First-principles data

PbAl2HfO6 (P-3m1), (11-20) slab, 3.5 Å film by DFT-LDA (remark: doubtful: it includes the strain energy of another functional's geometry) => surface energy 0.7 J/m²